Calculated properties

DFT (PBE) run on Ca2ZrTiO6 (calcium zirconium titanium oxide) in I4/m, #87, lattice parameters set to Sr2ZrTiO6 values finished: mean distance to the nearest neighbour = 2.117 Å, mean distance from the Ca site to its 12 nearest neighbours = 2.871 Å
DFT (PBEsol) run on CuCo5S8 (copper cobalt sulfide) in F-43m, #216, +1% (111) biaxial strain, out-of-plane dimension fixed finished: mean distance to the nearest neighbour = 2.183 Å, shortest distance from Cu to its first shell of neighbours = 2.216 Å, longest distance from Cu to its first shell of neighbours = 2.218 Å
DFT (PBE) run on Sc4SSe3Te2, atomically thin sheet finished: mean distance to the nearest neighbour = 2.695 Å, height between the outermost atoms = 6.671 Å, lattice constant a = 3.916 Å, lattice constant b = 6.778 Å, mean distance from the Sc site to its 6 nearest neighbours = 2.772 Å
DFT (PBEsol) run on AgCuRu in P3m1, on the lattice of AgCuAl finished: mean distance to the nearest neighbour = 2.594 Å, mean distance from the Ru site to its 12 nearest neighbours = 2.745 Å
DFT (PBE) run on Li2WO3 (lithium tungsten oxide) in C2/c, #15, lattice parameters set to Li2CrO3 values finished: mean distance to the nearest neighbour = 1.930 Å, mean distance from the W site to its 6 nearest neighbours = 2.050 Å
DFT (PBE) run on fluorite-type CoSi2 in Fm-3m, #225, +1.5% (001) biaxial strain, out-of-plane dimension fixed finished: mean distance to the nearest neighbour = 2.343 Å, shortest distance from Si to its first shell of neighbours = 2.343 Å, longest distance from Si to its first shell of neighbours = 2.343 Å
DFT (PBEsol) run on AlBiFe2O6 in R3, on the lattice of ScBiFe2O6 finished: mean distance to the nearest neighbour = 1.984 Å, mean distance from the Al site to its 6 nearest neighbours = 1.972 Å
DFT (PBEsol) run on Ba3HfZrO7 in I4mm, on the lattice of Sr3HfZrO7 finished: mean distance to the nearest neighbour = 2.182 Å, mean distance from the Ba site to its first shell of neighbours = 2.819 Å
DFT (PBEsol) run on tetragonal TiPbO3, -3.6% (001) biaxial strain, out-of-plane dimension fixed finished: mean distance to the nearest neighbour = 1.977 Å, shortest distance from Pb to its first shell of neighbours = 2.497 Å, longest distance from Pb to its first shell of neighbours = 2.668 Å
DFT (LDA) run on intermetallic RuCuAl4 in Cmmm, #65, +2% (100) biaxial strain, out-of-plane dimension fixed finished: mean distance to the nearest neighbour = 2.571 Å, shortest distance from Cu to its first shell of neighbours = 2.553 Å, longest distance from Cu to its first shell of neighbours = 3.166 Å
rev-vdW-DF2 run on B2CSe in P3m1, on the lattice of B2CS finished: mean distance to the nearest neighbour = 1.715 Å, mean distance from the Se site to its 3 nearest neighbours = 1.970 Å
DFT (PBE) run on Sr3Ru2SnO9 (strontium ruthenium tin oxide) in P4/mmm, #123, +2% (110) biaxial strain, out-of-plane dimension fixed finished: mean distance to the nearest neighbour = 2.182 Å, shortest distance from Ru to its first shell of neighbours = 1.991 Å, longest distance from Ru to its first shell of neighbours = 2.030 Å
DFT (PBEsol) run on Hg2PBr in R3m, #160, lattice parameters set to Hg2PCl values finished: mean distance to the nearest neighbour = 2.536 Å, mean distance from the Br site to its 4 nearest neighbours = 2.902 Å
DFT (PBEsol) run on CrSb2 (chromium antimonide) in Pnn2, #34, -3.6% [010] uniaxial strain, lateral dimensions fixed finished: mean distance to the nearest neighbour = 2.622 Å, shortest distance from Cr to its first shell of neighbours = 2.622 Å, longest distance from Cr to its first shell of neighbours = 2.639 Å
DFT (PBE) run on TiO2 in P6222, on the lattice of GeO2 finished: mean distance to the nearest neighbour = 1.764 Å, mean distance from the Ti site to its 4 nearest neighbours = 1.764 Å
DFT (PBEsol) run on WSeTe, atomically thin sheet finished: mean distance to the nearest neighbour = 2.591 Å, height between the outermost atoms = 3.488 Å, lattice constant a = 3.378 Å, mean distance from the W site to its 6 nearest neighbours = 2.618 Å
DFT (PBEsol) run on Bi2Al4O9 (bismuth aluminum oxide) in Pbam, #55, +2% (001) biaxial strain, out-of-plane dimension fixed finished: mean distance to the nearest neighbour = 1.868 Å, shortest distance from O to its first shell of neighbours = 1.755 Å, longest distance from O to its first shell of neighbours = 2.161 Å
DFT (PBEsol) run on In3PSb2 in P3m1, #156, lattice parameters set to In3AsSb2 values finished: mean distance to the nearest neighbour = 2.709 Å, mean distance from the P site to its 4 nearest neighbours = 2.668 Å
DFT (LDA) run on CaPbPt3O8 (calcium lead platinum oxide) in R3m, #160, +3% [11-20] uniaxial strain, lateral dimensions fixed finished: mean distance to the nearest neighbour = 2.073 Å, shortest distance from Pt to its first shell of neighbours = 2.017 Å, longest distance from Pt to its first shell of neighbours = 2.046 Å
DFT (PBEsol) run on CaMg2PBi in P3m1, #156, +3.6% (11-20) biaxial strain, out-of-plane dimension fixed finished: mean distance to the nearest neighbour = 2.799 Å, shortest distance from Mg to its first shell of neighbours = 2.651 Å, longest distance from Mg to its first shell of neighbours = 2.867 Å
DFT (PBE) run on L12 GaPt3, +4.5% [001] uniaxial strain, lateral dimensions fixed finished: mean distance to the nearest neighbour = 2.785 Å, shortest distance from Ga to its first shell of neighbours = 2.785 Å, longest distance from Ga to its first shell of neighbours = 2.849 Å
DFT (PBEsol) run on K3ZnH5 (potassium zinc hydride) in I4/mcm, #140, +1.5% (100) biaxial strain, out-of-plane dimension fixed finished: mean distance to the nearest neighbour = 2.131 Å, shortest distance from Zn to its first shell of neighbours = 1.648 Å, longest distance from Zn to its first shell of neighbours = 1.648 Å
DFT (PBEsol) run on Ba2HfPbO6 (barium hafnium lead oxide) in P4/mmm, #123, +1.5% (001) biaxial strain, out-of-plane dimension fixed finished: mean distance to the nearest neighbour = 2.275 Å, shortest distance from Ba to its first shell of neighbours = 2.979 Å, longest distance from Ba to its first shell of neighbours = 3.022 Å
DFT (PBEsol) run on Zn4Ga2O7 (zinc gallium oxide) in P63/mmc, #194, +1.5% [11-20] uniaxial strain, lateral dimensions fixed finished: mean distance to the nearest neighbour = 1.965 Å, shortest distance from Ga to its first shell of neighbours = 1.860 Å, longest distance from Ga to its first shell of neighbours = 2.098 Å
DFT (PBEsol) run on Bi3SbTe6, sheet, -2.4% biaxial strain in its plane finished: mean distance to the nearest neighbour = 3.018 Å, height between the outermost atoms = 7.677 Å, shortest distance from Sb to its first shell of neighbours = 2.926 Å, longest distance from Sb to its first shell of neighbours = 3.175 Å
DFT (PBEsol) run on Sr2NiCoO6 (strontium nickel cobalt oxide) in P4/mmm, #123, -3.6% (100) biaxial strain, out-of-plane dimension fixed finished: mean distance to the nearest neighbour = 1.984 Å, shortest distance from Ni to its first shell of neighbours = 1.843 Å, longest distance from Ni to its first shell of neighbours = 1.856 Å
DFT (PBEsol) run on Sn2SSe, atomically thin sheet finished: mean distance to the nearest neighbour = 2.624 Å, height between the outermost atoms = 2.764 Å, lattice constant a = 4.128 Å, lattice constant b = 4.221 Å, mean distance from the Sn site to its 3 nearest neighbours = 2.752 Å
DFT (PBEsol) run on intermetallic Mn2IrCo in C2/m, #12, +3% (001) biaxial strain, out-of-plane dimension fixed (remark: not the ground state) finished: mean distance to the nearest neighbour = 2.487 Å, shortest distance from Mn to its first shell of neighbours = 2.444 Å, longest distance from Mn to its first shell of neighbours = 2.637 Å
DFT (r2SCAN) run on Ta2WMoP4 (tantalum tungsten molybdenum phosphide) in Pmm2, #25, +1% [100] uniaxial strain, lateral dimensions fixed finished: mean distance to the nearest neighbour = 2.483 Å, shortest distance from Mo to its first shell of neighbours = 2.468 Å, longest distance from Mo to its first shell of neighbours = 2.477 Å
PBE+D3(BJ) run on Al2NP in R3m, #160, +1.12% shear deformation between [0001] and [1-100] finished: mean distance to the nearest neighbour = 2.023 Å, shortest distance from N to its first shell of neighbours = 1.899 Å, longest distance from N to its first shell of neighbours = 2.056 Å
DFT (PBEsol) run on Ge2S3Se, atomically thin sheet finished: mean distance to the nearest neighbour = 2.423 Å, height between the outermost atoms = 2.925 Å, lattice constant a = 3.443 Å, lattice constant b = 5.949 Å, mean distance from the Ge site to its 6 nearest neighbours = 2.440 Å
DFT (PBEsol) run on BTiN2Cl in I-4m2, #119, lattice parameters set to BZrN2Cl values finished: mean distance to the nearest neighbour = 1.806 Å, mean distance from the Ti site to its 4 nearest neighbours = 2.127 Å